First-principles data

With transition-state theory on rev-vdW-DF2//r²SCAN+rVV10, we obtain for the reaction O-H* + HfCpCl3 → O-Hf(C5H5)Cl2* + HCl (HfCpCl3 = trichloro(cyclopentadienyl)hafnium) at a full inhibitor layer of acetic acid (bound by AcOH + OH* → C2H3O2* + H2O; 3.4 per nm²), less one molecule per cell, on non-crystalline SiO2 with 4.1 surface OH groups per square nanometer (supercell area 1.45 nm², p_gas = 10 Pa) (remark: not checked against measurements; one patch of a glass that a learned potential made; the slab has a lower form; with estimated vibrations) a kB T² d ln k/dT for the reaction from the adsorbed state at 250 °C of 0.66 eV, a log k (base 10, k in s⁻¹) for the surface reaction from the adsorbed state at 250 °C of 6.8, a log10 of the reverse rate constant in s⁻¹ at 250 °C of 10.2, a kB T² d ln k_des/dT for the gaseous product at 250 °C of 0.24 eV, a log10 of the desorption rate constant of the gaseous product in s⁻¹ at 250 °C of 12.1 and a decadic logarithm of the reaction probability per incident molecule at 250 °C of -4.0. Calculations on the reaction HfCl4 → HfCl3* + Cl* at a full inhibitor layer of CF3COOH (bound by CF3COOH → C2OF3* + O* + ½ H2; 3.4 per nm²) on clean W(110) surface (supercell area 1.48 nm², p_gas = 10 Pa) with transition-state theory on optB88-vdW//r²SCAN+rVV10 (remark: not checked against measurements; from a constrained structure, not a true saddle; with estimated vibrations) yield a kB T² d ln k/dT for the reaction from the adsorbed state at 250 °C of 0.10 eV, a log k (base 10, k in s⁻¹) for the surface reaction from the adsorbed state at 250 °C of 12.1, a log10 of the reverse rate constant in s⁻¹ at 250 °C of 8.3 and a log10 of the forward rate per site in s⁻¹ at 250 °C, ignoring the reverse reaction of 4.1. With transition-state theory on ωB97M-V//r²SCAN+rVV10, we obtain for the reaction FC6H4NH2 → C6H5FN* + H* (by N-H scission, opening one of the surface's Si-N bonds) on amorphous Si3N4 with 4.3 NH2 and 4.3 NH per nm² (1.16 nm² cell, gas at 10 Pa) (remark: r2SCAN+rVV10 missed its lab check on sticking probabilities; a lower path may exist; its edge-sharing tetrahedra may be unusually reactive; one patch of a glass that a learned potential made; the adsorbed and transition states count from slightly different forms of the surface; the slab has a lower form) a kB T² d ln k/dT for the reaction from the adsorbed state at 250 °C of 1.57 eV, a log k (base 10, k in s⁻¹) for the surface reaction from the adsorbed state at 250 °C of -3.0 and a log10 of the forward rate per site in s⁻¹ at 250 °C, ignoring the reverse reaction of -8.5.